First-principles data

With DD-PBE0 on HSE06 geometries, we obtain for a native silicon interstitial in 4H-silicon carbide (4H polytype, charge +1, spin 1/2, about C1 symmetry, nucleus: C with 4 Si at 1.87 to 1.90 Å, 6.64 Å from the atom with the most spin) (remark: this charge is never the stable one; probably depends on the cell's size; sensitive to the k-mesh; rough, as it's sensitive to the k-mesh) an A_iso(¹³C) of 29.3 MHz and a dipolar part of the ¹³C hyperfine interaction, (A∥ − A_iso)/2 of -0.35 MHz. Calculations on a boron antisite on the nitrogen site in c-boron nitride (charge +4, atom: N with 5 B at 1.53 to 1.80 Å, 1.6 Å from the defect) with PBEsol ΔSCF on r2SCAN geometries (remark: such values missed their lab check) yield a change in nitrogen 1s binding energy from its perfect-crystal value of 3.60 eV. Calculations on the reaction CCTBA → CO* + C11H10Co2O5* (dissociative adsorption) on clean Rh(111) (surface cell area 0.99 nm²) with r2SCAN+rVV10 (remark: not checked against measurements; r2SCAN+rVV10's magnetism here may be an artefact) yield an E_ads before reaction (negative = bound) of -4.96 eV and a reaction energy relative to the separated reactants, product at the best site found of -4.11 eV. Calculations on the gas-phase dissociative ionization e⁻ + ScCp2Br → ScCp2 + Br⁺ + 2 e⁻ with PBE0-D3(BJ)//ωB97X-D3(BJ) (remark: not checked against measurements) yield a thermodynamic energy threshold E_thr at 0 K of 16.08 eV. With rev-vdW-DF2, we obtain for SiH(CH3)3 adsorbed on Ru(0001) precovered with 5.9 CH3 per nm² (1.02 nm² cell) (remark: an adsorbed state may be short-lived) a Bader net charge Q_ads of 0.04 e, a change in work function due to adsorption of -0.18 eV and a highest adsorbate normal-mode frequency (harmonic approximation) of 3035 1/cm. Calculations on a C atom (bonded to 3 H and Si; one of 3 alike) of intact adsorbed SiMe3(NMe2) on clean Pd(111) (coverage 0.95 × 10¹⁴ cm⁻²) with RPBE ΔSCF on r2SCAN+rVV10 geometries (remark: not checked against measurements) yield a core-level C 1s binding-energy shift (relative to C bonded to 3 H and Si in gaseous SiMe3(NMe2), after adding the adsorbate-free surface's work function) of -0.86 eV. Calculations on the reaction Ir(CH2CHCHCH2)(Cp)* + O* → Ir(CH2CHCHCH2)* + cyclo[CH(O)CHCHCHCH]* on Ir(211) with harmonic transition-state theory on rev-vdW-DF2 (remark: this method missed its lab check on barriers; the path may rise further; only an estimate, as no saddle converged) yield a log10 of the reverse rate constant in s⁻¹ at 300 °C, per site at unit coverages of -14.2. With HSE06 on r2SCAN geometries, we obtain for an O atom (neighbours Ga at 1.92 Å (which has 4 O), In at 2.24 Å (5 O), In at 2.24 Å (6 O), In at 2.27 Å (6 O); 1.68 Å from the defect) at an O vacancy with one H 3.7 Å away (charge +1; as H on metal; the missing O was bonded to 3 In and 2 Zn; the metals nearest to the vacant site are Zn at 2.2 Å, In at 2.2 Å, In at 2.3 Å, In at 2.5 Å and Zn at 2.5 Å) in amorphous phase of In-Ga-Zn-O with 2:1:3 cation stoichiometry (remark: such values missed their lab check; a learned potential made the glass) a C_Q (e²qQ/h) of ¹⁷O of 2.69 MHz and a η_Q of 0.87. Calculations on gaseous SiBr(NMe2) (name: bromo(dimethylamido)silicon) with G0W0@ωB97X-D3(BJ)//ωB97X-D3(BJ) yield a binding energy of occupied level 1, counted from the highest, with levels of like energy grouped of 9.1 eV, a binding energy of occupied level 2, counted from the highest, with levels of like energy grouped of 9.7 eV, a binding energy of occupied level 3, counted from the highest, with levels of like energy grouped of 10.6 eV, a binding energy of occupied level 4, counted from the highest, with levels of like energy grouped of 11.0 eV, a binding energy of occupied level 5, counted from the highest, with levels of like energy grouped of 12.6 eV and a binding energy of occupied level 6, counted from the highest, with levels of like energy grouped of 13.8 eV. With rev-vdW-DF2//r2SCAN+rVV10, we obtain for atomic N adsorbed on bare tetragonal SrTiO3(001), TiO2-ended (coverage 0.83 per nm²) (remark: not checked against measurements; the real surface's reconstruction is left out; a bond of the surface opens) a binding energy to the surface (negative if bound) of -2.81 eV and an adsorption energy using one-half the total energy of free N2 as the zero of 2.35 eV. With rev-vdW-DF2, we obtain for C–O bond scission in cyclo[C(CH3)(O)CHCHCHCH]* giving (MeCp)* + O* on Pt(111) (remark: not checked against measurements) a reaction energy with each species adsorbed separately of -0.17 eV. With rev-vdW-DF2, we obtain for AbC AcB-stacked SnSSe on HfSe2, with SnSSe ordered S-Sn-Se from the bottom (site letters run upward, cations lowercase and anions uppercase, layers constrained to equal in-plane lattice constants) (remark: not checked against measurements; rough, as the gap is nearly or fully closed) a VB edge position relative to E_vac on the upper side of -5.411 eV and an E_CBM − E_vac (top side) of -5.322 eV. Calculations on an O atom (bonded to 2 Ga and 1 Zn; 3.74 Å from the defect) at interstitial H (charge -1; as H on metal; nearest metals Zn at 1.7 Å, Ga at 1.7 Å, Ga at 2.6 Å, Ga at 2.6 Å and Ga at 3.3 Å) in amorphous gallium-zinc oxide (5:1 Ga:Zn) with LAK on r2SCAN geometries (remark: such values missed their lab check; a learned potential made the glass; usually not the lowest form at this charge) yield a C_Q (e²qQ/h) of ¹⁷O of 5.23 MHz. Calculations on the TiN/o-HfO2/TiN stack in short circuit ((001)-oriented Pca2_1 film, Ti-terminated (111) electrodes) (8 cation planes thick, rock-salt TiN strained to fit the film, abrupt single-domain model, polarization counted from cubic fluorite, with 1/2 O removed and 1/2 N added for each outermost cation at its top interface) with LDA on r2SCAN+rVV10 geometries (remark: not checked against measurements) yield an energy difference between the two polarisation directions (upward minus downward) of -0.19 J m-2. With optB86b-vdW on r2SCAN geometries, we obtain for an interstitial zinc atom in tantalum (Ta) [P42/mnm] (remark: not checked against measurements) a Zn defect formation energy (reference: elemental bulk Zn) of 2.77 eV. With HSE06 hybrid DFT, we obtain for zirconium-site indium in ordered Hf0.5Zr0.5O2 [P-1] (alloy with ordered site occupancies) (remark: a charge may not be stable; a further charge may be stable; not checked against measurements) a highest stable defect charge state of 1 e. With PBEsol ΔSCF on r2SCAN+rVV10 geometries, we obtain for a surface Si atom (bonded to H and 3 Si; 1.3 Å below the adsorbate-free surface's top heavy atom) beside reacted acetylacetone (enol) (split into C5H7O2 (on Si) and H (on Si)) on bare silicon (111) in the adatom and rest-atom (2×2) reconstruction (coverage 0.65 × 10¹⁴ cm⁻²) (remark: the real surface's full reconstruction is left out; other products may be lower) a BE(Si 2p3/2) relative to E_vac of the surface prior to adsorption (single-line experimental calibration) of 104.20 eV and a binding energy offset of the silicon 2p3/2 photoemission peak from the substrate's own peak of -0.03 eV. Calculations on polar orthorhombic (Pca21) ZrO2 with Ba on 6.25% of the cation sites and Nb on 12.5% of the cation sites (stress-free, one quasi-random Zr26Nb4Ba2O64 cell) with r2SCAN+rVV10 yield a Bader charge of Nb (average) of 2.87 e, a Bader charge of Zr (average) of 2.68 e, a Bader charge of Ba (average) of 1.54 e and a Bader charge of O (average) of -1.32 e. Calculations on an O atom (bonded to 1 In and 2 Ga; 3.64 Å from the defect) at interstitial H (charge -1; as a hydroxyl; nearest metals Ga at 2.4 Å, In at 2.6 Å, Ga at 2.6 Å, Ga at 2.9 Å and In at 3.2 Å) in amorphous indium-gallium oxide (1:5 In:Ga) with LAK on r2SCAN geometries (remark: such values missed their lab check; a learned potential made the glass; metals trap two of the electrons, and in HSE06 such forms are almost never as stable as charge +1; includes a lasting rearrangement of the glass) yield a C_Q (e²qQ/h) of ¹⁷O of 5.19 MHz. Calculations on C-doped Pca2₁ Hf0.5Zr0.5O2 with C substituting on 3.12% of the anion sublattice and compensating O vacancies on 3.12% of O sites (stress-free, Hf16Zr16C2O60 SQS supercell, one configuration) with DFT (PBEsol) yield an average low-frequency dielectric constant at constant strain of 25.7, an ε_aa(0) at fixed strain, a being the long axis of 22.3, a clamped static relative permittivity along b of 27.4 and an ε_c at fixed strain (static, polar axis) of 27.5. With transition-state theory on RPBE with PBEsol's prefactor, we obtain for a single Al adatom at a B-type step on Al(111) with 50% Ti in the edge row, at every other site (remark: the same calculation in r2SCAN+rVV10 missed its lab check on barriers; the slab's magnetism may be an artefact; the added element's arrangement is assumed; the prefactor is assumed, and may be tenfold off; only a scale, as the barrier is under 3 kT) a step-edge exchange rate per path for adatom descent at 25 °C of 2.8e+12 s⁻¹, a step-edge exchange rate per path for adatom descent at 100 °C of 2.8e+12 s⁻¹, a step-edge exchange rate per path for adatom descent at 250 °C of 2.8e+12 s⁻¹ and a step-edge exchange rate per path for adatom descent at 400 °C of 2.9e+12 s⁻¹. With DLPNO-CCSD(T)/CBS//B3LYP-D4 plus ωB97M-V/SMD solvation, we obtain for the aqueous cleavage of the Ge-Si bond of GeH2(SiH3)-SiH3 (a cluster model of SiGe) by HF2⁻ (no further explicit waters, etchant at 1 mol/L, direct path with no adduct) (remark: this method missed its lab check; with so few waters the barrier may be far off; ωB97M-V's barriers for Ge and SiGe are far above those from measured etch rates) a Gibbs energy of activation at 25 °C taken as the largest increase from the reactants or any preceding minimum of 155.7 kJ/mol and a log10 k (Eyring, per bond, k in s⁻¹, 25 °C, 1 M etchant) of -14.5. With binary-encounter-Bethe (BEB) theory on Hartree-Fock orbitals with an ωB97M-V threshold, we obtain for gaseous GeMe(OMe)3 (name: trimethoxy(methyl)germane) (remark: this method missed its lab check) a σ_max (total electron-impact ionization) of 18.1 Å². Calculations on F on N's site with added H near the interface of Si3N4 on the polar faces of GaN (distance from interface 1 3.2 Å, within GaN, (0001) Ga-face in contact with Si3N4) with HSE06 hybrid DFT (remark: one site in one model; not checked against measurements) yield a ΔE_rxn for passivation at E_F = (E_C + E_V)/2 of GaN (molecular H2 reservoir, negative = exothermic) of 0.69 eV.